Calculated properties

* film of tetragonal MoSi₂ (101) on rhombohedral NaNO₃ (0001): r2SCAN+rVV10 shortest distance across 1.61 Å, interface dipole 1.55 eV
* film of fcc Al (100) on sillenite Bi₁₂GeO₂₀ (100): r2SCAN+rVV10 shortest distance across 1.71 Å, interface dipole 0.632 eV